When an ordered alloy with Al substituting for 1 of 16 Mo atoms in molybdenum [Im-3m] (charge-neutral Mo15Al cell with Pm-3m symmetry, uniaxial tensile loading along [100], all other stress components relaxed to zero) is calculated with r²SCAN, the lateral strain normal to both the tensile axis and [010] at 1% elongation is -0.3 %, the lateral strain normal to both the tensile axis and [010] at 2.5% elongation is -0.7 %, the lateral strain normal to both the tensile axis and [010] at 5% elongation is -1.3 %, the lateral strain normal to both the tensile axis and [010] at 7.5% elongation is -2.0 %, the lateral strain normal to both the tensile axis and [010] at 10% elongation is -2.7 % and the lateral strain normal to both the tensile axis and [010] at 12.5% elongation is -3.5 %.